Crystal; Space group; Case; Theory; Near-Fermi-level density of states (DOS, window half-width ≈ 0.4 eV) [states/eV per atom]; Maximum spin magnetic moment on a single atom [μ_B]
Ba2 Co1 N1 Pt1; No. 123; at 4 GPa; r2SCAN; 0.318; 1.386